Simulation summary

At the PET-OMat-S (machine-learned potential) level, Ga substituting for Zn in UNi4Zn in F-43m (1 in 4) shows a substitution energy of -0.2 eV.

According to vdW-DF-cx, ScNi2P2 in I4/mmm (remark: doubtful: it includes the strain energy of another functional's geometry) has a formation energy of -1.0 eV per atom.

At the WC level, Co4Al5Si in P-1, #2 shows a density of states within about 0.4 eV of the Fermi level of 0.577 states/eV per atom.

At the hybrid DFT (HSE06) level, neutral oxygen in an interstitial position (O_i) in La3Au2Ag3 in P-62m, #189 (24-atom cell) shows a density of states within about 0.4 eV of the Fermi level of 0.576 states/eV per atom.

At the WC level, Ba3SrAg in Pm-3m, #221 shows a density of states within about 0.4 eV of the Fermi level of 0.811 states/eV per atom, a shear modulus (Hill average) of 7.50 GPa, a Young's modulus (Hill average) of 20.18 GPa and an elastic constant C44 of 5.81 GPa.

According to DFT (r2SCAN), a (10-10)-oriented Ca2Mg3Ir surface in P63/mmc, #194 (5.1 Å film) (remark: doubtful) has a density of states within about 0.2 eV of the Fermi level of 0.732 states/eV per atom.

At the HSE06+D3(BJ) level, phosphorus on the selenium site (P_Se) (site 2 of 2) in Ti3S4Se2 in P3m1, #156 (1 in 8) shows a substitution energy of 1.9 eV.

At the DFT (r2SCAN) level, a neutral Sb interstitial in GaAl2PSb2 in Cm (30-atom cell, from the pure elements) (remark: doubtful) shows a formation energy of 3.2 eV.

At the SG4 level, a (10-10)-oriented Pt2Si3 surface in P63/mmc, #194 (10.1 Å film) shows a density of states within about 0.2 eV of the Fermi level of 0.429 states/eV per atom.

At the r2SCAN+rVV10 level, a neutral vacant scandium site (Va_Sc) (14-fold site) in Sc9Al3N2 in P-3m1, #164 (28-atom cell) shows a density of states within about 0.4 eV of the Fermi level of 0.702 states/eV per atom.

At the PET-MAD-S 1.6 (machine-learned potential) level, TaNb2Mo3 in Amm2, #38 shows a volume of 17 Å³ per atom.

At the AM05 level, a neutral Ag vacancy (site 2 of 3) in Ag5Al in P4/mmm (24-atom cell, Ag-rich) (remark: doubtful: it includes the strain energy of another functional's geometry) shows a formation energy of 1.2 eV.